{"formula": "CO adsorbed on Al/Ni-terminated NiAl(110) precovered with 4.3 CO per nm²", "case": "simulation cell of 0.94 nm² in the surface plane", "xc": "rev-vdW-DF2", "remark": "this method missed its lab check on clean surfaces", "adsorption energy (negative if bound) [eV]": -1.24, "change in adsorption energy from the clean surface (positive if weaker) [eV]": 0.04}
{"formula": "Mo–Cl bond scission of MoCl* to Mo* + Cl* over the Si termination of tetragonal MoSi₂(112)", "xc": "rev-vdW-DF2", "remark": "this method puts whole depositions too far uphill", "reaction energy (each species adsorbed separately) [eV]": 0.62}
{"formula": "gaseous FeBr2(CO)4⁺", "case": "doublet, cation of: dibromotetracarbonyliron", "xc": "ωB97X-D3(BJ)", "Fe-Br distance (center to ligand) [Å]": 2.405, "shortest Fe-C distance (center to ligand) [Å]": 1.862, "longest Fe-C distance (center to ligand) [Å]": 1.905, "Br-Fe-Br angle [degrees]": 70, "smallest Br-Fe-C angle [degrees]": 87, "largest Br-Fe-C angle [degrees]": 167}
{"formula": "the aqueous reaction HCl + Si(OH)3(NHSiH3) → SiH3(NH2) + SiCl(OH)3", "case": "undissociated molecules at 1 mol/L in pure water, no explicit solvent", "xc": "LC-ωPBE-D3(BJ)/SMD//B3LYP-D4", "remark": "checked against only a few measurements", "Gibbs energy of reaction at 25 °C [kJ/mol]": -25.6}
{"formula": "amorphous In-Ga-Zn-O (In:Ga:Zn = 2:1:1)", "case": "mean spectrum of 8 random O atoms, defect-free, melt-quenched sample 3, broadened by 1 eV, energy scale aligned to the experimental peak of ZnO", "xc": "LAK with a full core hole on r2SCAN geometries", "remark": "such values missed their lab check; a learned potential made the glass", "onset of the O K-edge absorption (where the cross-section reaches 0.25 Mb) [eV]": 531.56, "centroid of the O K-edge absorption (over 528 to 548 eV) [eV]": 538.32, "peak energy of the O K-edge absorption (1st of 2 peaks) [eV]": 533.5, "peak energy of the O K-edge absorption (2nd of 2 peaks) [eV]": 538.5}
{"formula": "O interstitial in an amorphous Ga-Zn mixed oxide (Ga:Zn = 1:1 by moles of metal)", "case": "peroxo site, q = 0 geometry: d(O–Ga) = 1.88 Å, d(O–Zn) = 1.99 Å, d(O′–Zn) = 1.98 and 1.98 Å", "xc": "HISS", "remark": "a learned potential made the glass; not checked against measurements, and a related check on crystals missed; a single hole may be bound too weakly; one site in one model", "transition level below conduction band (0/-1) [eV]": 0.99, "transition level below conduction band (-1/-2) [eV]": 1.70, "transition level above valence band (0/-1) [eV]": 2.47, "transition level above valence band (-1/-2) [eV]": 1.75}
{"formula": "orthorhombic (oIII, Pca2_1) ZrO₂ with 4.69% of its oxygen sites left vacant without charge compensation", "case": "supercell of Zr₃₂O₆₁, σij = 0 for all components", "xc": "r²SCAN", "remark": "not checked against measurements", "Hill bulk modulus [GPa]": 193, "Hill shear modulus [GPa]": 102}
{"formula": "hydroxylated monoclinic ZrO₂(-111) with 4.5 bridging OH nm⁻²", "case": "reaction [C6H5N]H* + Hf(NMe2)4 → [C6H5N]Hf(NMe2)3* + HNMe2 (Hf(NMe2)4 = tetrakis(dimethylamido)hafnium) at a full inhibitor layer of aniline (bound by aniline + OH* → C6H6N* + H2O; 2.3 per nm²), less one molecule per cell,, lateral cell area: 1.33 nm²", "xc": "r2SCAN+rVV10", "Bader charge of the reacting H atom at the transition state [e]": 0.44, "Bader charge of the reacting Hf atom at the transition state [e]": 2.55}
{"formula": "surface decomposition of CH₃CC* to CH₂CC* + H* on the Si termination of NiSi₂(111)", "xc": "RPBE//rev-vdW-DF2", "remark": "not checked against measurements", "reaction energy (each species adsorbed separately) [eV]": 0.33}
{"formula": "gas-phase electron–SOF₄ collision process yielding the SF₄⁺ fragment ion, a neutral O atom and 2 free electrons", "xc": "r2SCAN-D4//ωB97X-D3(BJ)", "remark": "not checked against measurements", "thermochemical threshold energy at 0 K [eV]": 15.24}
{"formula": "gaseous Mo(MeCp)(CO)2(NO)", "case": "name: dicarbonyl(methylcyclopentadienyl)(nitrosyl)molybdenum", "xc": "binary-encounter-Bethe (BEB) theory on Hartree-Fock orbitals with an ωB97M-V threshold", "remark": "not checked against measurements; its ionization threshold is unsure; Hartree-Fock's electronic state may differ from DFT's", "total electron-impact ionization cross section at 50 eV [Å²]": 23.6, "total electron-impact ionization cross section at 70 eV [Å²]": 25.5, "total electron-impact ionization cross section at 100 eV [Å²]": 25.4, "total electron-impact ionization cross section at 200 eV [Å²]": 20.9, "total electron-impact ionization cross section at 500 eV [Å²]": 12.6, "total electron-impact ionization cross section at 1000 eV [Å²]": 7.73}
{"formula": "clean α-Al₂O₃(0001) surface", "case": "etch step *AlF + HF(g) → *AlF-F + H (on 1 O) (HF splitting its H-F bond; once the site has reacted with 1 HF), lateral cell area of 1.37 nm²", "xc": "transition-state theory on rev-vdW-DF2//r2SCAN+rVV10", "remark": "not checked against measurements; a barrierless path may exist", "log10 of the rate of crossing the barrier in s⁻¹ (from the gas at 1 Torr, per free site, 250 °C)": 2.6, "log10 of the rate of crossing the barrier in s⁻¹ (from the gas at 1 Torr, per free site, 600 °C)": 2.3, "log10 of the rate constant of crossing the barrier in s⁻¹ (from the adsorbed state, 25 °C)": 2.8, "log10 of the rate constant of crossing the barrier in s⁻¹ (from the adsorbed state, 250 °C)": 6.6, "log10 of the rate constant of crossing the barrier in s⁻¹ (from the adsorbed state, 600 °C)": 8.6}